Crystal	System	Method	Remark	D_0 [eV]
gas-phase dissociation SnMeCl3 → SnMeCl2 + Cl	-	CCSD(T)//ωB97X-D3(BJ)	not checked against measurements	3.81
gas-phase dissociation tBuBr → CH3CBr(CH2)CH3 + H	parent molecule: tert-butyl bromide	PBE0-D3(BJ)//ωB97X-D3(BJ)	not checked against measurements	4.06
gas-phase dissociation SiMeBr3 → SiMeBr2 + Br	-	r²SCAN-D4//ωB97X-D3(BJ)	not checked against measurements	3.86
gas-phase dissociation Ir(EtCp)(cod) → Ir(EtCp) + cod	cod: 1,5-cyclooctadiene	PBE0-D3(BJ)//ωB97X-D3(BJ)	not checked against measurements	5.34
gas-phase AlCl(PH3) fragmenting into Al(PH3) and atomic chlorine	-	r²SCAN-D4//ωB97X-D3(BJ)	not checked against measurements	4.82
gas-phase La(OH)3 fragmentation yielding La(OH)2 and OH	-	ωB97M-V//ωB97X-D3(BJ)	not checked against measurements	5.27
gas-phase dissociation MeCpH → C6H7 (SMILES [CH2]C1=CC=CC1) + H	parent molecule: 1-methylcyclopentadiene	B2GP-PLYP-D3(BJ)//ωB97X-D3(BJ)	not checked against measurements; spin-contaminated	3.48
the gas-phase dissociation SbMe2(NHMe) → SbMe2 + NHMe	-	ωB97M-V//ωB97X-D3(BJ)	not checked against measurements	2.47
gas-phase dissociation Si(NHtBu) → Si + NHtBu	-	ωB97M-V//ωB97X-D3(BJ)	not checked against measurements	4.21
gas-phase dissociation dmbd → CH3C(CH2)CCH2 + CH3	parent molecule: 2,3-dimethyl-1,3-butadiene	CCSD(T)//ωB97X-D3(BJ)	not checked against measurements	3.92
gas-phase dissociation Co(CO)2(NO)(CNMe) → Co(CO)2(CNMe) + NO	CNMe: methyl isocyanide	ωB97M-V//ωB97X-D3(BJ)	not checked against measurements; spin-contaminated	1.64
gas-phase ScCl3(CO) fragmentation yielding ScCl3 and CO	-	ωB97M-V//ωB97X-D3(BJ)	not checked against measurements	0.64
gas-phase dissociation MgCpBr → MgCp + Br	-	ωB97M-V//ωB97X-D3(BJ)	not checked against measurements	4.30
the gas-phase dissociation AsH2(OtBu) → AsH(OtBu) + H	-	B2GP-PLYP-D3(BJ)//ωB97X-D3(BJ)	not checked against measurements	2.81
gas-phase SiH(NH2)2 fragmenting into Si(NH2)2 and atomic hydrogen	-	CCSD(T)//ωB97X-D3(BJ)	not checked against measurements	1.68
gas-phase CF3COOH fragmentation yielding CF3 and HOCO	parent molecule: trifluoroacetic acid	B2GP-PLYP-D3(BJ)//ωB97X-D3(BJ)	not checked against measurements	3.75
gas-phase GaHF fragmenting into GaH and atomic fluorine	-	ωB97M-V//ωB97X-D3(BJ)	not checked against measurements	3.95
the gas-phase dissociation Cd(OH)2 → Cd(OH) + OH	-	ωB97M-V//ωB97X-D3(BJ)	not checked against measurements	3.53
gas-phase dissociation FeCpEt(CO) → FeCp(CO) + C2H5	-	PBE0-D3(BJ)//ωB97X-D3(BJ)	not checked against measurements; the double hybrid and the other functionals disagree; a ground state's spin is unsure	1.44
gas-phase dissociation ZnPh → Zn + Ph	-	CCSD(T)//ωB97X-D3(BJ)	not checked against measurements	1.20
gas-phase SiCl(NH2)3 fragmentation yielding SiCl(NH2)2 and NH2	-	ωB97M-V//ωB97X-D3(BJ)	not checked against measurements	4.84
gas-phase dissociation Hf(EtCp)(NMe2)3 → Hf(EtCp)(NMe2)2 + NMe2	-	ωB97M-V//ωB97X-D3(BJ)	not checked against measurements	3.91
gas-phase RuOCl4 fragmenting into RuOCl3 and atomic chlorine	-	r²SCAN-D4//ωB97X-D3(BJ)	not checked against measurements	1.74
gas-phase IrHCl3 fragmenting into IrCl3 and atomic hydrogen	-	PBE0-D3(BJ)//ωB97X-D3(BJ)	not checked against measurements	2.59
gas-phase dissociation SeCl(OEt) → SeCl + OEt	-	CCSD(T)//ωB97X-D3(BJ)	not checked against measurements; a structure keeps a stray imaginary mode	2.41
gas-phase WClBr fragmenting into WBr and atomic chlorine	-	PBE0-D3(BJ)//ωB97X-D3(BJ)	not checked against measurements; a ground state's spin is unsure	4.49
gas-phase GeBrI2 fragmenting into GeBrI and atomic iodine	-	ωB97M-V//ωB97X-D3(BJ)	not checked against measurements	0.87
gas-phase WF2(NH2) fragmenting into WF(NH2) and atomic fluorine	-	ωB97M-V//ωB97X-D3(BJ)	not checked against measurements; a ground state's spin is unsure	5.69
the gas-phase dissociation tBuOH → OtBu + H	parent molecule: tert-butanol	PBE0-D3(BJ)//ωB97X-D3(BJ)	not checked against measurements	4.29
the gas-phase dissociation LaCl2(OiPr) → LaCl2 + OiPr	-	ωB97M-V//ωB97X-D3(BJ)	not checked against measurements	5.12
gas-phase MoO2(NH2)2 fragmenting into MoO(NH2)2 and atomic oxygen	-	PBE0-D3(BJ)//ωB97X-D3(BJ)	not checked against measurements; a ground state's spin is unsure	6.68
gas-phase dissociation AlMe2(OSiMe3) → AlMe(OSiMe3) + CH3	-	r²SCAN-D4//ωB97X-D3(BJ)	not checked against measurements	3.25